Calculated properties

Task: estimate the r²SCAN+rVV10 result for atomic N adsorbed on amorphous HfO2 with 6.7 F per nm² (coverage 0.84 per nm²) (remark: one small patch, and a learned potential made the glass; the surface is metastable, as it has a lower form; a bond of the surface opens).
Answer: closest bonding distance of adsorbate N to surface Hf 2.15 angstrom and closest bonding distance of adsorbate N to surface O 1.36 angstrom